DFT results

compound & symmetry & system & theory & remark & result \\
\hline
amorphous InGaZnO4 of low density (4.75 g/cm³) & - & In atom (bonded to 6 O at 2.12 to 2.45 Å), defect-free, quenched sample 8 & HSE06 on r²SCAN geometries & such values missed their lab check, which had only other elements; a learned potential made the glass & ¹¹⁵In nuclear quadrupole coupling constant (C_Q) -105 MHz \\
aqueous reaction Si(OH)2F-NHSiH3 + HF + H3O⁺ (Si–N cleavage, silicon nitride cluster model) & - & 3 more waters included explicitly, 1 mol dm⁻³ etchant with its components already associated, proceeds associatively & ωB97M-V/C-PCM//B3LYP-D4 & this method missed its lab check & ΔG of the reactant complex vs. separated reactants (25 °C) 30.8 kJ mol⁻¹; free energy of TS1 (Si–F formation with H transfer) relative to the isolated reactants at 25 °C 35.8 kJ mol⁻¹; ΔG(separated reactants → intermediate adduct) at 25 °C -24.1 kJ mol⁻¹; free energy of the second transition state (Si–N bond breaking) relative to the isolated reactants at 25 °C -3.8 kJ mol⁻¹; G(product complex) − G(separated reactants) at 25 °C -75.1 kJ mol⁻¹ \\
OH-terminated SiO2(101) (α-cristobalite, single silanols, 4.9 OH nm⁻²) & - & etch step (*O)2(*S)SiF + HF(g) + H2O(g) → (*O)2SiF2 + *SH + H2O(g) (HF breaking the Si-S back bond, with H2O as the proton's relay; S in place of one of the site's O neighbours), 1.63 nm² supercell & r²SCAN+rVV10 & this method missed its lab check on barriers & activation energy from the adsorbed state 0.90 eV; saddle-point energy relative to the separated-reactant asymptote -0.46 eV; energy barrier for the back reaction from the adsorbed product complex 0.17 eV; ΔE_overall (maximum of later-state minus earlier-state energy, incl. desorption) 1.23 eV \\
Pt in place of one Ta atom 0.8 Å below the Si-terminated TaSi2(10-12) surface & - & - & RPBE on rescaled rev-vdW-DF2 geometries & the same calculation in rev-vdW-DF2 missed its lab check on pure metals & substitution energy E_sub (Pt on the Ta site, elemental solid reference states) 0.14 eV; ΔE_seg (this site minus the equivalent site at 4.2 Å depth) -1.46 eV \\
tetragonal PbTiO3(001) thin film (space group P4mm) with platinum (001) top and bottom electrodes shorted together & - & 17 cation planes thick, ending in PbO, fcc Pt strained to fit the film, abrupt single-domain model, with Sr in place of all the outermost cations at its top interface, polarized toward the top interface, planes counted from the interface that the polarization points away from & r²SCAN+rVV10 & not checked against measurements & layer-resolved density of states at EF for cation layer 1 0.12 per eV per cation; layer-resolved density of states at EF for cation layer 2 0.043 per eV per cation; layer-resolved density of states at EF for cation layer 3 0.0053 per eV per cation; layer-resolved density of states at EF for cation layer 4 0.0027 per eV per cation; layer-resolved density of states at EF for cation layer 5 0.00014 per eV per cation; layer-resolved density of states at EF for cation layer 6 0.00016 per eV per cation \\
TaNiB & Cmcm & r2SCAN-optimized geometry with lattice parameters c < a < b & r²SCAN + Boltzmann transport with a constant mean free path & this method missed its lab check; the bands' parts of the mean Hall coefficient nearly cancel, so unequal scattering could change even its sign; so anisotropic that a polycrystal's value can lie far from the mean & apparent Hall density at T = 295 K based on the magnitude of the average RH 4.78 ×10²² cm⁻³; carrier Hall mobility normalised to a mean free path of 1 nm at 295 K 0.791 cm² V⁻¹ s⁻¹ \\
tetragonal (P42/nmc) ZrO2 with N on 1.56% of the anion sites and F on 1.56% of the anion sites & - & Zr32O62NF supercell, cell shape and volume relaxed to zero stress & r²SCAN+rVV10 & this method missed its lab check & average clamped static dielectric constant 50.4; smallest principal static relative permittivity, strain-clamped 18.6; intermediate principal static dielectric constant at constant strain 64.0; largest eigenvalue of the static dielectric tensor at fixed strain 68.6 \\
the gas-phase reaction [LuH3]2 → 2 LuH3 & - & - & r²SCAN-D4//PBE0-D3(BJ) & not checked against measurements & dissociation enthalpy at 298 K 285.2 kJ mol⁻¹ \\
bare silicon (001) wafer surface, 2×1 reconstructed & - & reaction BH3(g) → BH2* + H* (dissociative adsorption) at the two atoms of one dimer (bare Si and bare Si), surface cell area 2.36 nm² & r²SCAN+rVV10 & this method missed its lab check on barriers & activation energy from the adsorbed state 0.08 eV; ΔETS with reactants at infinite separation as reference -2.11 eV; Ea,rev 0.03 eV \\
isolated neutral Se–Cs diatomic system & - & lowest-energy electronic solution found, vs. two non-interacting atoms & scalar-relativistic r²SCAN & not checked against measurements & pair interaction energy at an interatomic distance of 1.3 Å 73.75 eV; pair interaction energy at an interatomic distance of 1.4 Å 50.42 eV; pair interaction energy at an interatomic distance of 1.5 Å 34.29 eV; pair interaction energy at an interatomic distance of 1.6 Å 23.23 eV; pair interaction energy at an interatomic distance of 1.8 Å 10.17 eV; pair interaction energy at an interatomic distance of 2 Å 3.603 eV \\
In-Ga-Zn oxide (amorphous, 3:1:1 metal atomic ratio) & - & O atom (bonded to 1 In and 2 Ga; 3.30 Å from the defect) at an O vacancy (charge 0; the missing O was bonded to 3 In and 1 Ga; nearest metals Ga at 1.6 Å, In at 1.8 Å, In at 2.4 Å, In at 2.7 Å and In at 3.4 Å) & r²SCAN & not checked against measurements; a learned potential made the glass; with the core hole its sign may differ & initial-state ΔBE(O 1s) vs. the O mean in the defect-free film 0.14 eV; initial-state chemical shift of the O 1s XPS binding energy from the same atom's defect-free value -0.05 eV \\
Ir(111), with a quarter layer of O in fcc hollows (2×2) & - & surface Ir atom (bonded to H and 9 Ir, and to B of the adsorbate; 1.1 Å below the adsorbate-free surface's top heavy atom) beside reacted B2H6 (split into B2H4 (on Ir and O) and 2 × H (on Ir)), coverage 0.98 per nm² & r²SCAN ΔSCF on r²SCAN+rVV10 geometries & its lab check passed, but had no case like this; other products may be lower & iridium 4f7/2 electron binding energy below the Fermi level after calibration against a single experimental peak 60.50 eV; Ir 4f7/2 BE shift from the substrate signal -0.31 eV; Ir 4f7/2 BE shift from the substrate line (initial-state part only) -0.51 eV; ΔBE_final(Ir 4f7/2) vs. substrate peak 0.20 eV \\
gaseous Te(NH2)(NEtMe) & - & name: amido(ethylmethylamido)tellurium & PBE0-D3(BJ)//ωB97X-D3(BJ) & not checked against measurements; the ion is at best metastable & first adiabatic ionization energy 6.95 eV \\
IrAl & Pm-3m & free-standing 0.85 nm thick (110) film, 4 atomic layers, 300 K, current along [1-10] & r²SCAN & not checked against measurements & G_ball/W 6.35 G₀/nm; area-normalized ballistic conductance 0.581 ×10¹⁵ S/m²; ballistic G/A as a fraction of the bulk value 1.90; conductivity relative to bulk at the same constant relaxation time 1.56 \\
amorphous gallium zinc oxide with an atomic Ga:Zn ratio of 1:1 & - & H atom (of a hydroxyl; nearest O at 1.008 and 1.51 Å; its O has Ga at 1.90 Å (which has 3 O), Zn at 1.96 Å (4 O)) at interstitial H (charge -1; as a hydroxyl; nearest metals Ga at 2.2 Å, Ga at 2.4 Å, Zn at 2.4 Å, Zn at 2.6 Å and Zn at 2.7 Å) & HSE06 on r²SCAN geometries & such values missed their lab check, which had only other elements; a learned potential made the glass; metals trap two of the electrons, and in HSE06 such forms are almost never as stable as charge +1; includes a lasting rearrangement of the glass & ²H C_Q 0.177 MHz; quadrupolar asymmetry 0.07 \\
In-Ga-Zn oxide (amorphous, 3:1:2 metal atomic ratio) & - & In atom (with a share of the trapped electrons; neighbours O at 2.09, 2.17, 2.31, 2.42 and 2.45 Å; nearest metal In at 3.03 Å; 1.65 Å from the defect) at an O vacancy (charge 0; the missing O was bonded to 2 In and 1 Ga; nearest metals In at 1.5 Å, In at 1.6 Å, Ga at 2.9 Å, Ga at 3.1 Å and In at 3.4 Å) & HSE06 on r²SCAN geometries & such values missed their lab check, which had only other elements; a learned potential made the glass; it may ionize in a larger cell; includes a lasting rearrangement of the glass; the sign means little, as η is near 1 & ¹¹⁵In nuclear quadrupole coupling constant (C_Q) -257 MHz; quadrupolar asymmetry 0.85 \\
aqueous-phase [Ta(C6H5O)(OH)4(H2O)] & - & octahedral, singlet, ligand bound by 1 phenolic O; ligand, in any protonation state: phenolate & B3LYP-D4/C-PCM with 12 explicit outer waters & - & mean bond length from Ta to the ligand's phenolic O 1.965 Å; mean Ta–OH bond distance 1.967 Å; mean Ta–O(water) bond distance 2.247 Å; number of hydrogen bonds accepted from the solute by outer-shell water molecules 6; total number of HBs accepted from the outer solvating waters 4 \\
substitutional nitrogen impurity (N_O) in an amorphous oxide of In and Zn in the atomic ratio 1:2 & - & nearest neighbors of the original O atom: Zn (2.00 Å), In (2.08 Å), Zn (2.09 Å), In (2.09 Å) & HSE06 & a learned potential made the glass; not checked against measurements, and a related check on crystals missed; one site in one model; may include the glass's own relaxation & (+1/−1) transition level above the valence band 1.76 eV \\
adsorbed C6H6 on W(110) & - & - & rev-vdW-DF2 & - & ΔE_ZPE upon adsorption -0.1 eV; adsorbate net charge from Bader charge analysis -0.97 e; work function change upon adsorption at one adsorbate per 1.14 nm² -0.75 eV; ω_max of the adsorbate (harmonic) 3076 cm-1 \\
polar dissociation of an isolated Sn(OH)4 molecule to Sn(OH)3⁺ and OH⁻ by electron impact & - & - & ωB97M-V//ωB97X-D3(BJ) & not checked against measurements & 0 K thermochemical threshold energy 10.10 eV \\
adsorbate-free Mo(110) & - & surface Mo atom (bonded to 10 Mo, and to 2 C and Mg of the adsorbate; 0.2 Å above the adsorbate-free surface's top heavy atom; one of 2 alike) beside intact adsorbed MgCp2, adsorbed at a surface density of 0.89 × 10¹⁴ per cm² & r²SCAN on r²SCAN+rVV10 geometries & partly dissociated, with a bond stretched by over 18% & ground-state q_Bader(Mo) 0.16 e; Bader atomic charge q(Mo) in the core-hole final state, hole charge counted -0.30 e \\
monoclinic (P21/c) Hf0.5Zr0.5O2 with Be on 3.12% of the cation sites and compensating vacancies on 1.56% of the O sites & - & clamped to the polar phase's (111) plane at -2% biaxial strain, in its own lowest orientation, one quasi-random Zr16Hf15BeO63 cell & r²SCAN+rVV10 & not checked against measurements; the monoclinic phase is strongly distorted & shortest axis of the pseudocubic unit cell 5.064 Å; median of the three pseudocubic lattice parameters 5.132 Å; long-axis lattice parameter of the pseudocubic cell 5.319 Å \\
isolated neutral Na–Sb diatomic system & - & lowest-energy electronic solution found, vs. two non-interacting atoms & scalar-relativistic PBE0 & not checked against measurements & pair interaction energy at an interatomic distance of 1.8 Å 5.023 eV; pair interaction energy at an interatomic distance of 2 Å 2.262 eV; pair interaction energy at an interatomic distance of 2.2 Å 0.474 eV; pair interaction energy at an interatomic distance of 2.4 Å -0.531 eV; pair interaction energy at an interatomic distance of 2.6 Å -1.026 eV \\
alpha-aluminium oxide & - & phosphorus-for-oxygen substitution (P_O), total magnetization (μB): 0 for q = +5, 1 for q = +4 & r²SCAN & it has rearranged away from the named sites; an unsure charge correction; such values missed their lab check & 0 K emission peak width (FWHM) for capture of a CBM electron by the +5 charge state 0.68 eV \\
clean ruthenium (0001) surface & - & reaction HfCp(NMe2)3 → C11H22HfN3* + H* (by C-H scission; HfCp(NMe2)3 = (cyclopentadienyl)tris(dimethylamido)hafnium) at a full inhibitor layer of bis(dimethylamino)dimethylsilane (bound by SiMe2(NMe2)2 → SiC6H17N2* + ½ H2; 1.9 per nm²), 1.57 nm² surface unit cell & rev-vdW-DF2//r²SCAN+rVV10 & not checked against measurements; the inhibitors move aside, over an unknown barrier & energy of the adsorbed products relative to the separated reactants -0.06 eV \\
gas-phase dissociation HfCp2Br → HfCp2 + Br & - & - & r²SCAN-D4//ωB97X-D3(BJ) & not checked against measurements; a ground state's spin is unsure & BDE at 0 K 4.79 eV \\
gas-phase Te(NH2)⁺ production via e⁻ + Te(NH2)2 → Te(NH2)⁺ + NH2 + 2e⁻ & - & - & r²SCAN-D4//ωB97X-D3(BJ) & not checked against measurements; a ground state's spin is unsure & 0 K thermochemical threshold energy 10.20 eV \\
the aqueous cleavage of the Si-O bond of SiF3-OSiH3 (a cluster model of SiO2) by water (helped by NH4⁺) & - & 3 further explicit waters, etchant at 1 mol/L, associative path & ωB97M-V/C-PCM//B3LYP-D4 & this method missed its lab check; the change with temperature is unreliable & log10 of the Eyring rate constant per bond (s⁻¹) at 80 °C and 1 M etchant 3.3 \\
a free-standing (110) film of 6 cation layers cut from tetragonal (P42/nmc) HfO2 & - & indexed on a 3.6 × 3.6 × 5.2 Å cell, with 1 H2O taken up on each face per 26 Å² cell & HSE06 on r²SCAN+rVV10 geometries & not checked against measurements; it may have no barrier to the lower form; sensitive to the arrangement of H; only metastable; the k-mesh can miss a band edge & electron affinity from the bulk band edge for the surface with the higher vacuum level 1.83 eV; electron affinity E_vac − EC (bulk EC, lower of the two faces' vacuum levels) 1.79 eV \\
the reaction cyclo[C(CH2CH3)CH2CH2CH2CH]* → cyclo[C(CH2CH3)CH2CH2CHCH]* + H* on Ni/Si-terminated NiSi(010) (axes b < a < c) & - & - & harmonic transition-state theory on r²SCAN+rVV10//rev-vdW-DF2 & the same calculation in rev-vdW-DF2 missed its lab check on barriers & log10 of the forward rate constant in s⁻¹ at 200 °C 0.5; log10 of the forward rate constant in s⁻¹ at 300 °C 2.7; log10 of the forward rate constant in s⁻¹ at 400 °C 4.2; log10(k_rev/s⁻¹) at 300 °C, per site at unit coverages 3.9; base-10 logarithm of the reactive sticking coefficient at 300 °C 0.0 \\
NH2(ads) on RhAl(110), mixed Al–Rh termination & - & 1.01 nm² surface supercell & rev-vdW-DF2 & the surface itself rearranges; at best metastable in rev-vdW-DF2 & WF at 14.8 per nm² 2.99 eV; average net Bader charge on each adsorbate at 14.8 nm^-2 -0.68 e \\
removal of one oxygen atom from an isolated WO2S molecule to leave WOS & - & - & B2GP-PLYP-D3(BJ)//ωB97X-D3(BJ) & not checked against measurements; a ground state's spin is unsure & BDE at 0 K 6.60 eV \\